Sc5Ru3 (P4/mmm, tetragonal) / DFT (r2SCAN) / mean net atomic charge of Sc from Bader analysis: 1.34 e / mean net atomic charge of Ru from Bader analysis: -2.24 e
K3TaTeSe3 (R3m) / r2SCAN+rVV10 / mean net atomic charge of K from Bader analysis: 0.81 e / mean net atomic charge of Ta from Bader analysis: 1.77 e / mean net atomic charge of Te from Bader analysis: -1.08 e / mean net atomic charge of Se from Bader analysis: -1.04 e
Sc6IrSe2 (P-62m) / DFT (r2SCAN) / mean net atomic charge of Sc from Bader analysis: 1.24 e / mean net atomic charge of Ir from Bader analysis: -3.80 e / mean net atomic charge of Se from Bader analysis: -1.82 e
C3H7CdNO6 (Pna21, orthorhombic) / r2SCAN+rVV10 / mean net atomic charge of N from Bader analysis: -1.18 e / mean net atomic charge of H from Bader analysis: 0.32 e / mean net atomic charge of Cd from Bader analysis: 1.41 e / mean net atomic charge of C from Bader analysis: 1.71 e / mean net atomic charge of O from Bader analysis: -1.26 e